Calculated properties

r2SCAN predicts that ScAlO3 (scandium aluminate) (#8) (in the InAlO3 lattice) has a ⟨d_NN⟩ of 1.915 Å and an average distance from the Sc site to its first coordination shell of 2.108 Å. PBEsol gives a two-dimensional (2D) nanosheet of Sb2S3 (antimony sulfide) (under an in-plane biaxial strain of +1.5%) a ⟨d_NN⟩ of 2.503 Å, a thickness between the outermost atoms of 4.826 Å, a shortest bond length from Sb to its first coordination sphere of 2.425 Å and a longest Sb–X distance (X = first-shell neighbor) of 2.899 Å. PBEsol gives a two-dimensional (2D) nanosheet of ReTe2 (rhenium ditelluride) (in the WTe2 lattice) a ⟨d_NN⟩ of 2.672 Å, a thickness between the outermost atoms of 3.513 Å and an average of the 6 shortest interatomic distances from the Re site of 2.672 Å. PBE gives OsBC (#187) (in the MnBC lattice) a ⟨d_NN⟩ of 1.884 Å and an average of the 12 shortest interatomic distances from the Os site of 2.449 Å. PBEsol predicts that HfZrCrN3 (#156) (uniaxial strain ∥ [1-100]: +1.5%, transverse dimensions constant) has a ⟨d_NN⟩ of 2.161 Å, a shortest bond length from Hf to its first coordination sphere of 2.193 Å and a longest Hf–X distance (X = first-shell neighbor) of 2.257 Å. PBEsol predicts that ZrNiSi4 (#166) (in the TiNiSi4 lattice) has a ⟨d_NN⟩ of 2.306 Å and an average of the 8 shortest interatomic distances from the Zr site of 2.674 Å. PBE gives HfZrNbN3 (#44) (under biaxial strain of +1.6% in the (001) plane, other dimensions fixed) a ⟨d_NN⟩ of 2.263 Å, a shortest bond length from Hf to its first coordination sphere of 2.236 Å and a longest Hf–X distance (X = first-shell neighbor) of 2.285 Å. PBEsol gives a two-dimensional (2D) nanosheet of ordered Hf0.5Zr0.5SbI0.5Cl0.5 a ⟨d_NN⟩ of 2.717 Å, a thickness between the outermost atoms of 4.161 Å, a lattice parameter a of 6.691 Å, a b-axis length of 7.704 Å and an average of the 3 shortest interatomic distances from the Sb site of 2.905 Å. PBE gives LiRuCd2 (#225) (in the LiRuGa2 lattice) a ⟨d_NN⟩ of 2.627 Å and an average of the 8 shortest interatomic distances from the Cd site of 2.627 Å. PBE predicts that MgZn3GeO6 (#160) (in the MgZn3SnO6 lattice) has a ⟨d_NN⟩ of 2.025 Å and an average of the 7 shortest interatomic distances from the Ge site of 2.116 Å. PBE gives NiAs-type SnCu (P63/mmc) (+2.25% uniaxial strain along [0001], other dimensions held) a ⟨d_NN⟩ of 2.671 Å, a shortest bond length from Sn to its first coordination sphere of 2.750 Å and a longest Sn–X distance (X = first-shell neighbor) of 2.750 Å. PBE predicts that CdSeO4 (Cmcm) (on the lattice of MgSeO4) has a ⟨d_NN⟩ of 1.749 Å and an average of the 6 shortest interatomic distances from the Cd site of 2.229 Å. PBEsol predicts that β-diniobium nitride (#162) (under biaxial strain of +2.4% in the (0001) plane, other dimensions fixed) has a ⟨d_NN⟩ of 2.180 Å, a shortest bond length from N to its first coordination sphere of 2.179 Å and a longest N–X distance (X = first-shell neighbor) of 2.182 Å. PBEsol gives NbW3 (#123) (under +4.5% shear between [100] and [001]) a ⟨d_NN⟩ of 2.693 Å, a shortest bond length from W to its first coordination sphere of 2.693 Å and a longest W–X distance (X = first-shell neighbor) of 2.809 Å. PBE gives Zr3NbC4 (#166) (under biaxial strain of +1% in the (0001) plane, other dimensions fixed) a ⟨d_NN⟩ of 2.327 Å, a shortest bond length from Nb to its first coordination sphere of 2.290 Å and a longest Nb–X distance (X = first-shell neighbor) of 2.290 Å. PBEsol predicts that a two-dimensional (2D) nanosheet of NbWSe4 (in the NbWS4 lattice) has a ⟨d_NN⟩ of 2.527 Å, a thickness between the outermost atoms of 3.531 Å and an average of the 3 shortest interatomic distances from the Se site of 2.542 Å. r2SCAN predicts that ordered Ta0.75Nb0.25NO (#8) (under biaxial strain of +3% in the (001) plane, other dimensions fixed) has a ⟨d_NN⟩ of 1.964 Å, a shortest bond length from Ta to its first coordination sphere of 1.916 Å and a longest Ta–X distance (X = first-shell neighbor) of 2.510 Å. PBEsol predicts that a two-dimensional (2D) nanosheet of Sc2SeTe2 has a ⟨d_NN⟩ of 2.810 Å, a thickness between the outermost atoms of 6.633 Å, a lattice parameter a of 3.940 Å and an average of the 6 shortest interatomic distances from the Sc site of 2.815 Å. PBE predicts that a two-dimensional (2D) nanosheet of ordered W0.5Mo0.5VO5 (under an in-plane biaxial strain of +1%) has a ⟨d_NN⟩ of 1.719 Å, a thickness between the outermost atoms of 6.351 Å, a shortest bond length from W to its first coordination sphere of 1.783 Å and a longest W–X distance (X = first-shell neighbor) of 1.783 Å. r2SCAN gives ScTaO4 (scandium tantalate) (#14) (in the YTaO4 lattice) a ⟨d_NN⟩ of 2.041 Å and an average of the 6 shortest interatomic distances from the Sc site of 2.221 Å. PBEsol gives YbZrS2F2 (#99) (in the EuZrS2F2 lattice) a ⟨d_NN⟩ of 2.476 Å and an average of the 9 shortest interatomic distances from the Yb site of 2.663 Å. PBEsol gives Nb5N6 (#193) (uniaxial strain ∥ [11-20]: +3.6%, transverse dimensions constant) a ⟨d_NN⟩ of 2.148 Å, a shortest bond length from Nb to its first coordination sphere of 2.130 Å and a longest Nb–X distance (X = first-shell neighbor) of 2.217 Å. PBEsol gives Pb2TiSnO6 (#25) (under biaxial strain of +1.5% in the (001) plane, other dimensions fixed) a ⟨d_NN⟩ of 2.058 Å, a shortest bond length from Ti to its first coordination sphere of 1.765 Å and a longest Ti–X distance (X = first-shell neighbor) of 2.055 Å. PBEsol gives In2AlGaO6 (R3) (+2.4% biaxial strain in the (0001) plane, other dimensions held) a ⟨d_NN⟩ of 2.011 Å, a shortest bond length from Ga to its first coordination sphere of 2.009 Å and a longest Ga–X distance (X = first-shell neighbor) of 2.119 Å.